Simulation summary

At the r2SCAN+rVV10 level, the reaction O-H* + HfI4 → O-HfI3* + HI on amorphous SiO2 with 4.1 OH per nm² (1.45 nm² cell) (remark: one patch of a glass that a learned potential made; the slab has a lower form) shows a d_TS(H–I) of the bond formed in the reaction of 1.80 Å, a d_TS(Hf–O) of the bond formed in the reaction of 2.02 Å, a d_TS(O–H) of the bond cleaved in the reaction of 1.35 Å, a d_TS(Hf–I) of the bond cleaved in the reaction of 4.04 Å, a TS imaginary frequency (lower bound) of 390 1/cm and a zero-point energy correction to the transition-state energy relative to the separated reactants of -0.18 eV.